Calculated properties

PET-OMat-S (machine-learned potential) gives TiW$_3$CN$_3$ (Pmm2) (remark: without LO-TO splitting) a highest phonon wavenumber at q = 0 (without LO–TO splitting) of 677 cm^-1.
MACE-MPA-0 (machine-learned potential) predicts that CaTiZnGa (F-43m) (remark: without LO-TO splitting) has a highest phonon wavenumber at q = 0 (without LO–TO splitting) of 235 cm^-1.
GGA-PBEsol predicts that YCuSTe (R-3m) (remark: without LO-TO splitting) has a highest phonon wavenumber at q = 0 (without LO–TO splitting) of 301 cm^-1.
rev-vdW-DF2 predicts that Sn2PtSe6 (P-31m) (-0.75% biaxial strain in the (0001) plane) (remark: without LO-TO splitting) has a highest phonon wavenumber at q = 0 (without LO–TO splitting) of 230 cm^-1.